HfO₂ on (001)-oriented Si, O atom (bonded to 4 Hf at 2.09 to 2.26 Å; 2.5 Å from the defect's centre; 3.9 Å into the amorphous HfO2 from the interface) at an O vacancy (charge 0; 5.3 Å into the amorphous HfO2 from the interface) in a stack by HSE06 ΔSCF (remark: atoms' shifts narrowly missed their lab check; one small model of the interface) -> change in the same atom's O 1s binding energy on introducing the defect 0.03 eV